Relaxed structures from a DFT study of cyclo[CCHCH(O)CHCH] adsorbed on Ir(100)

They can include metastable forms and reference structures, such as a clean host or a free molecule. Learned potentials proposed many of the starting structures, and made any amorphous part.

A slab (C5H4Ir80O), relaxed in rev-vdW-DF2 with the first 48 atoms held:
90
Lattice="10.9144 0 0 0 10.9144 0 0 0 25" pbc="T T F"
Ir 0 0 6
Ir 2.729 0 6
Ir 5.457 0 6
Ir 8.186 0 6
Ir 0 2.729 6
Ir 2.729 2.729 6
Ir 5.457 2.729 6
Ir 8.186 2.729 6
Ir 0 5.457 6
Ir 2.729 5.457 6
Ir 5.457 5.457 6
Ir 8.186 5.457 6
Ir 0 8.186 6
Ir 2.729 8.186 6
Ir 5.457 8.186 6
Ir 8.186 8.186 6
Ir 1.364 1.364 7.929
Ir 4.093 1.364 7.929
Ir 6.822 1.364 7.929
Ir 9.55 1.364 7.929
Ir 1.364 4.093 7.929
Ir 4.093 4.093 7.929
Ir 6.822 4.093 7.929
Ir 9.55 4.093 7.929
Ir 1.364 6.822 7.929
Ir 4.093 6.822 7.929
Ir 6.822 6.822 7.929
Ir 9.55 6.822 7.929
Ir 1.364 9.55 7.929
Ir 4.093 9.55 7.929
Ir 6.822 9.55 7.929
Ir 9.55 9.55 7.929
Ir 0 0 9.859
Ir 2.729 0 9.859
Ir 5.457 0 9.859
Ir 8.186 0 9.859
Ir 0 2.729 9.859
Ir 2.729 2.729 9.859
Ir 5.457 2.729 9.859
Ir 8.186 2.729 9.859
Ir 0 5.457 9.859
Ir 2.729 5.457 9.859
Ir 5.457 5.457 9.859
Ir 8.186 5.457 9.859
Ir 0 8.186 9.859
Ir 2.729 8.186 9.859
Ir 5.457 8.186 9.859
Ir 8.186 8.186 9.859
Ir 1.356 1.372 11.796
Ir 4.091 1.387 11.797
Ir 6.824 1.369 11.809
Ir 9.531 1.36 11.83
Ir 1.363 4.098 11.808
Ir 4.115 4.092 11.849
Ir 6.815 4.096 11.844
Ir 9.526 4.068 11.848
Ir 1.374 6.814 11.809
Ir 4.102 6.83 11.831
Ir 6.81 6.839 11.837
Ir 9.552 6.813 11.806
Ir 1.37 9.542 11.803
Ir 4.087 9.537 11.807
Ir 6.838 9.542 11.831
Ir 9.572 9.536 11.8
Ir 2.703 0.005 13.609
Ir 5.395 0.043 13.61
Ir 0.018 2.725 13.642
Ir 2.705 2.73 13.637
Ir 0.006 5.456 13.64
Ir 2.723 5.462 13.642
Ir 8.189 5.459 13.64
Ir 0.024 8.177 13.628
Ir 2.725 8.188 13.644
Ir 0.026 10.907 13.621
Ir 8.26 0.014 13.703
Ir 5.395 2.715 13.716
Ir 8.206 2.717 13.727
Ir 5.456 5.494 13.662
Ir 8.244 8.122 13.659
Ir 5.469 8.227 13.808
C 6.115 9.637 15.211
O 6.715 2.284 15.328
C 7.584 9.712 15.432
C 5.562 0.011 15.674
C 7.961 0.171 15.77
H 8.136 8.856 15.866
C 6.705 0.991 16.046
H 4.601 0.096 16.187
H 8.864 0.386 16.345
H 6.645 1.289 17.108

A slab (C5H4Ir80O), relaxed in rev-vdW-DF2 with the first 48 atoms held:
90
Lattice="10.9144 0 0 0 10.9144 0 0 0 25" pbc="T T F"
Ir 0 0 6
Ir 2.729 0 6
Ir 5.457 0 6
Ir 8.186 0 6
Ir 0 2.729 6
Ir 2.729 2.729 6
Ir 5.457 2.729 6
Ir 8.186 2.729 6
Ir 0 5.457 6
Ir 2.729 5.457 6
Ir 5.457 5.457 6
Ir 8.186 5.457 6
Ir 0 8.186 6
Ir 2.729 8.186 6
Ir 5.457 8.186 6
Ir 8.186 8.186 6
Ir 1.364 1.364 7.929
Ir 4.093 1.364 7.929
Ir 6.822 1.364 7.929
Ir 9.55 1.364 7.929
Ir 1.364 4.093 7.929
Ir 4.093 4.093 7.929
Ir 6.822 4.093 7.929
Ir 9.55 4.093 7.929
Ir 1.364 6.822 7.929
Ir 4.093 6.822 7.929
Ir 6.822 6.822 7.929
Ir 9.55 6.822 7.929
Ir 1.364 9.55 7.929
Ir 4.093 9.55 7.929
Ir 6.822 9.55 7.929
Ir 9.55 9.55 7.929
Ir 0 0 9.859
Ir 2.729 0 9.859
Ir 5.457 0 9.859
Ir 8.186 0 9.859
Ir 0 2.729 9.859
Ir 2.729 2.729 9.859
Ir 5.457 2.729 9.859
Ir 8.186 2.729 9.859
Ir 0 5.457 9.859
Ir 2.729 5.457 9.859
Ir 5.457 5.457 9.859
Ir 8.186 5.457 9.859
Ir 0 8.186 9.859
Ir 2.729 8.186 9.859
Ir 5.457 8.186 9.859
Ir 8.186 8.186 9.859
Ir 4.087 1.373 11.808
Ir 6.83 1.361 11.821
Ir 9.547 1.364 11.833
Ir 1.364 4.08 11.841
Ir 4.073 4.08 11.828
Ir 6.806 4.091 11.805
Ir 9.552 4.088 11.807
Ir 1.374 6.813 11.798
Ir 4.096 6.813 11.804
Ir 6.814 6.826 11.8
Ir 9.546 6.827 11.797
Ir 4.106 9.544 11.795
Ir 1.355 9.555 11.817
Ir 6.851 9.567 11.836
Ir 9.551 9.561 11.841
Ir 1.349 1.364 11.854
Ir 5.433 2.729 13.64
Ir 8.127 2.762 13.623
Ir 2.733 5.465 13.641
Ir 5.455 5.461 13.633
Ir 8.175 5.471 13.627
Ir 10.903 5.501 13.616
Ir 0.01 8.162 13.623
Ir 2.74 8.165 13.628
Ir 5.458 8.18 13.631
Ir 8.186 8.164 13.633
Ir 2.803 10.862 13.61
Ir 5.458 10.911 13.632
Ir 8.121 0.028 13.733
Ir 2.771 2.697 13.776
Ir 10.787 2.822 13.815
Ir 0.138 10.855 13.769
C 1.434 2.205 15.242
O 9.639 0.028 15.28
C 0.92 0.827 15.555
C 0.48 3.155 15.812
C 10.125 2.458 15.887
H 1.581 0.153 16.12
C 10.387 0.982 16.1
H 0.692 4.175 16.131
H 9.229 2.935 16.289
H 10.215 0.684 17.151
